Simulation summary

## RbO$_{3}$Cl (R3m)
PBEsol results
remark: without LO-TO splitting
highest optical phonon frequency at Γ: 898 cm^-1

## SnCdSe2 (R-3m)
PET-OMAD-S (machine-learned potential) results
remark: without LO-TO splitting
highest optical phonon frequency at Γ: 148 cm^-1